Simulation summary

Within r2SCAN, ordered Cs$_{0.5}$Rb$_{0.5}$AtO$_{3}$ [Pm, #6] is found to have a number of electrons in occupied 2p states per O atom of 5.0 and a mean energy of the filled oxygen 2p states measured from the valence band edge of -2.09 eV.
Within r2SCAN, GdAl3(BO3)4 [C2] is found to have a number of electrons in occupied 5d states per Gd atom of 1.1, a mean energy of the filled gadolinium 5d states measured from the valence band edge of -3.06 eV, a number of electrons in occupied 4f states per Gd atom of 7.1, a mean energy of the filled gadolinium 4f states measured from the valence band edge of -2.58 eV, a number of electrons in occupied 3p states per Al atom of 0.7 and a mean energy of the filled aluminum 3p states measured from the valence band edge of -4.53 eV.